First-principles data

According to HSEsol+SOC, a Ru₃Ta₂La(110) slab (P4/mmm, #123) (6.6-Å-thick slab) has a calculated VBM–CBM gap of 0.00 eV.
At the r2SCAN level, a Pb₈Te(001) slab (I4/mmm, #139) (5.0-Å-thick slab) shows a calculated VBM–CBM gap of 0.00 eV.